{"compound": "4H-carborundum", "space_group": "P6_3mc", "system": "Li incorporated on the C sublattice, 4H structure, lithium shifted off the quasicubic carbon site to an interstitial-like position next to the vacancy, charge state +1", "method": "HSE06 hybrid DFT", "remark": "from a small supercell, whose images affect the defect strongly", "lithium–silicon separation for the 7th closest Si in the combined coordination environment of Li and its unrelaxed site [Å]": 3.51, "Li–Si stretching force constant for the 7th nearest Si among the neighbors of Li and of its initial site [eV/Å²]": 0.1}